Computed values

r²SCAN+rVV10 run on 0.25 ML O(fcc)/Ir(111)-(2×2), surface Ir atom (bonded to 9 Ir, and to O and C of the adsorbate; 1.3 Å below the adsorbate-free surface's top heavy atom) beside reacted CoCp(CO)2 (split into C6H5CoO (on Ir) and CO (on Ir)), coverage 0.98 per nm² (remark: other products may be lower) finished: shortest Ir–Ir bond = 2.63 Å, length of the longest iridium–iridium bond = 2.80 Å, Ir–O bond length to the adsorbate = 2.20 Å, Ir–C bond length to the adsorbate = 2.40 Å